Computed values

| compound | symmetry | system | functional | remark | result |
|---|---|---|---|---|---|
| monoclinic HfO2 | P21/c | Al on Hf's site next to N on O's site, charge -1, spin 1/2, on the O site with 3 Hf at a mean 2.08 Å, about C1 symmetry, nucleus: Hf with 6 O at 2.04 to 2.27 Å and 1 N at 2.20 Å, 2.2 Å from the atom with the most spin | r2SCAN on HSE06 geometries | this charge is never the stable one | spin density integrated over the atom's Voronoi cell -0.007 electrons |
| Si | - | C_i-Ge_Si pair, charge +1, spin 1/2, about Cs symmetry, nucleus: Si with 1 C at 1.77 Å and 2 Si at 2.29 Å, 1.77 Å from the atom with the most spin | HSE06 | sensitive to the k-mesh | spin density integrated over the atom's Voronoi cell 0.009 electrons; spin-up minus spin-down s occupation in the atom's PAW sphere -0.004 electrons; local p-channel spin population (PAW-sphere projection) -0.011 electrons; d-orbital spin population in the atom's PAW sphere 0.016 electrons |
| rutile SnO2 | P42/mnm | Fe on Sn's site, charge +1, spin 3/2, about D2h symmetry, nucleus: Fe with 6 O at 1.90 to 1.93 Å, part of the defect and with the most spin | r2SCAN on HSE06 geometries | the ground state is unsure | spin density integrated over the atom's Voronoi cell 2.719 electrons |
| 4H-CSi | P6_3mc | V_Si-As_Si pair, 4H polytype, charge -2, spin 1/2, on the quasi-cubic site of Si and the quasi-cubic site of Si, about C1 symmetry, nucleus: Si with 4 C at 1.83 to 1.91 Å, 1.83 Å from the atom with the most spin | r2SCAN on HSE06 geometries | - | spin density integrated over the atom's Voronoi cell 0.003 electrons |
| monoclinic O2Zr | P2_1/c | V_O-C_O pair, charge -1, spin 1/2, on the O site with 4 Zr at a mean 2.21 Å and the O site with 3 Zr at a mean 2.09 Å, about C1 symmetry, nucleus: Zr with 7 O at 2.06 to 2.28 Å, 3.39 Å from the atom with the most spin | r2SCAN on HSE06 geometries | - | spin density integrated over the atom's Voronoi cell 0.007 electrons |
| alpha-quartz SiO2 | P3221 | B on Si's site next to Sn on Si's site, charge 0, spin 1/2, about C1 symmetry, nucleus: Si with 4 O at 1.61 to 1.63 Å, 3.86 Å from the atom with the most spin | r2SCAN on HSE06 geometries | - | spin density integrated over the atom's Voronoi cell -0.001 electrons |
| beta-N4Si3 | - | Ti_i defect, charge +1, spin 3/2, about S6 symmetry, nucleus: Si with 4 N at 1.72 to 1.76 Å, 3.47 Å from the atom with the most spin, mean of 6 alike | PBEsol on HSE06 geometries | - | spin density integrated over the atom's Voronoi cell 0.011 electrons |
| monoclinic Ga2O3 | - | N_i defect, charge +1, spin 1, about Cs symmetry, nucleus: Ga with 4 O at 1.83 to 1.86 Å, 3.08 Å from the atom with the most spin | PBEsol on HSE06 geometries | - | spin density integrated over the atom's Voronoi cell 0.002 electrons |
| zinc-blende GaAs | F-43m | vacancy of As next to interstitial H, charge -1, spin 1/2, about C1 symmetry, nucleus: Ga with 3 As at 2.48 to 2.50 Å and 1 H at 2.56 Å, with the most spin | DD-PBE0 on HSE06 geometries | this charge is never the stable one | spin density integrated over the atom's Voronoi cell 0.321 electrons |
| HfO4Zr | Pc | V_O-V_O pair, polar orthorhombic phase, Hf and Zr in alternate (001) planes, charge -1, spin 1/2, on the O site with 2 Hf and 2 Zr at a mean 2.19 Å and the O site with 2 Hf and 2 Zr at a mean 2.19 Å, about C1 symmetry, nucleus: Zr with 5 O at 2.12 to 2.28 Å, with the most spin | PBEsol on HSE06 geometries | this charge is never the stable one | spin density integrated over the atom's Voronoi cell 0.302 electrons |
| zircon-type HfO4Si | - | V_O-V_O pair, charge -1, spin 1/2, about C1 symmetry, nucleus: Si with 3 O at 1.68 to 1.70 Å, 2.75 Å from the atom with the most spin | r2SCAN on HSE06 geometries | this charge is never the stable one | spin density integrated over the atom's Voronoi cell 0.101 electrons |
| rutile TiO2 | P42/mnm | vacancy of O, charge +1, spin 1/2, about Cs symmetry, nucleus: Ti with 5 O at 1.75 to 1.98 Å, 2.84 Å from the atom with the most spin | DD-PBE0 on HSE06 geometries | the defect's images may have set the spin's place; its structure isn't quite that of the measured centre | spin density integrated over the atom's Voronoi cell 0.073 electrons |
| C | Fd-3m | Mg_C defect, charge -1, spin 1/2, about C3v symmetry, nucleus: C with 3 C at 1.48 to 1.49 Å and 1 Mg at 1.88 Å, with the most spin | r2SCAN on HSE06 geometries | - | spin density integrated over the atom's Voronoi cell 0.488 electrons |
| N2OSi2 | Cmc2_1 | V_Si-F_O pair, charge -1, spin 1, about C1 symmetry, nucleus: Si with 1 O at 1.63 Å and 3 N at 1.69 to 1.74 Å, 1.69 Å from the atom with the most spin | PBEsol on HSE06 geometries | - | spin density integrated over the atom's Voronoi cell 0.010 electrons |
| hexagonal La2O3 | - | V_O-V_O pair, charge +1, spin 1/2, on the O site with 6 La at a mean 2.73 Å and the O site with 4 La at a mean 2.39 Å, about Cs symmetry, nucleus: La with 6 O at 2.35 to 2.62 Å, 4.02 Å from the atom with the most spin | PBEsol on HSE06 geometries | - | spin density integrated over the atom's Voronoi cell 0.128 electrons |